We ran DFT-r2SCAN on trigonal lead metatantalate (P-31m) and found that its calculated smallest direct gap is 3.59 eV.

We ran DFT-r2SCAN on LiAg2VO4 (Pmn21) (remark: no self-trapped carrier was found) and found that its stabilization energy due to electron self-trapping is 0.00 eV.

We ran DFT-r2SCAN on cubic ordered Na1.5Li0.5MoO4 (P4332) and found that its mass per unit volume is 3.71 g/cm^3, its energy relative to competing phases is 14 meV per atom and its atomisation energy per atom is 5.02 eV atom⁻¹.

When chalcopyrite CGSe (I-42d) is calculated with HSE06+D3, the net magnetic moment μ is 0.00 Bohr magnetons per atom.

When monoclinic sodium lanthanum disulfide (Cm) is calculated with DFT-r2SCAN, the net magnetic moment μ is 0.00 Bohr magnetons per atom.

We ran r2SCAN+rVV10, averaged at 300 K on rhombohedral Li2Al2TeO7 (R32) and found that its mean hole effective mass mh* is 2.68 m_e.

We ran r2SCAN+rVV10 on a rhombohedral Na2Pd3Ge(10-11) slab (R-3m) and found that its work function Φ is 2.95 eV.

When a monoclinic Ni2Ga(310) slab (C2/m) is calculated with RPBE, the DFT (RPBE) adsorption energy for H* is -0.60 eV, the CH3 adsorption energy (RPBE) is 0.80 eV and the DFT-RPBE adsorption energy of atomic hydrogen minus that of CH3 is -1.40 eV.

When a Heusler YPd2Sn(111) slab is calculated with DFT-r2SCAN, the work function Φ is 4.49 eV.

We ran DFT-r2SCAN on a PdF2-type magnesium difluoride(111) slab and found that its ionization potential is 9.41 eV.

When a layer of In2PAs on −1%-strained Al3GaSb4, starting with the cation plane is calculated with VASP (PBE) (remark: positive if it keeps its carrier in the second material), the VBM offset is 0.392 eV and the conduction-band offset ΔEc is -0.718 eV.

We ran r2SCAN+rVV10 on a hexagonal La5Sb3Br(0001) slab (P63/mcm) and found that its specific surface energy is 0.94 J/m2.